DFT results

We ran HSE12 on Na substituting for Ca (Na_Ca) in Ca4AlSn3 in C2/c (sublattice concentration 1/16) (remark: doubtful) and found that its density of states within about 0.4 eV of the Fermi energy is 0.132 states/eV per atom. When Se substituting for S (next to 3 Re) in Re3SnS4Te4 in R3m (1 in 16) is calculated with r2SCAN+D3(BJ) (remark: doubtful: it includes the strain energy of another functional's geometry), the energy of substitution is 0.4 eV. When a neutral vacant O site (Va_O) (next to 3 Ga) in ZnGa2GeO6 in P-3m1 (40 atoms per supercell) is calculated with r2SCAN meta-GGA, the mean outward relaxation of the nearest neighbours around the defect is -0.105 Å and the greatest distance moved by any host atom is 0.106 Å. We ran optB88-vdW on Pb substituting for Al in Ga3AlP4 in I212121 (1 in 4) (remark: doubtful: it includes the strain energy of another functional's geometry) and found that its energy of substitution is 3.1 eV. We ran optB88-vdW on the (110) InMnI3 surface in C2/m (8.5 Å thick layer) (remark: not the ground state; doubtful: it includes the strain energy of another functional's geometry) and found that its surface energy is 0.2 J/m2. We ran HSE06 hybrid DFT on the (11-20) KLiMnCl6 surface in P312 (9.3 Å thick layer) (remark: doubtful: the cell's symmetry or starting geometry may have kept it from a lower structure) and found that its calculated band gap is 0.6 eV. When BaSrPt in P3m1 is calculated with DFT (PBEsol), the ΔHf is -0.6 eV atom⁻¹. We ran HSE06 hybrid DFT on the (100) RbCl2 surface in I4/mmm (4.5 Å thick layer) and found that its IP is 7.0 eV. We ran HSE06 hybrid DFT on ordered Hg0.5Zn0.5O in I-42d and found that its calculated minimum direct energy gap is 0.285 eV. When Cu substituting for Cd (Cu_Cd) in Pb2CdSnSe4 in P2/m (sublattice concentration 1/4) is calculated with r2SCAN meta-GGA, the a-axis length is 7.348 Å, the length of lattice vector b is 4.257 Å, the lattice parameter c is 7.364 Å and the volume change per atom is -0.412 %. When Bi substituting for Y (Bi_Y) in CsYZnTe3 in Cmcm (sublattice concentration 1/6) is calculated with N12-SX, the calculated largest spacing between adjacent energy levels near the Fermi level is 2.249 eV and the calculated energy of the lowest unoccupied state relative to the highest occupied state is 2.249 eV. We ran r2SCAN meta-GGA on the (110) ordered RuGe0.2Si0.8 surface in P4/mmm (6.2 Å thick layer) and found that its density of states within about 0.2 eV of the Fermi energy is 0.452 states/eV per atom. We ran r2SCAN meta-GGA on TaAsSe in Immm and found that its atomic volume is 19 Å3/atom. When Zr2NbSe6 in C2/m is calculated with HSE03, the density of states within about 0.2 eV of the Fermi energy is 0.305 states/eV per atom. We ran HSE06 hybrid DFT on CaPd4Ge2 in P42/mnm and found that its density of states within about 0.4 eV of the Fermi energy is 0.374 states/eV per atom. We ran r2SCAN+D3(BJ)-ATM on a neutral Mo vacancy in HfMoO4 in Cmmm (24-atom cell) and found that its total spin moment ms of the cell is 2 μ_B and its maximum local spin moment is 1.194 μ_B.